compound  symmetry  theory  result
Al14CuFe7  P4/mmm  r2SCAN meta-GGA  shear modulus 112 GPa; Young's modulus 260 GPa
AgCu2Se2  P21/m  r2SCAN+rVV10  formation energy -0.13 eV per atom